{"formula": "ε-TiH2", "sg": "I4/mmm", "case": "at 9 GPa", "xc": "PBEsol", "change in cell volume [%]": -5.313}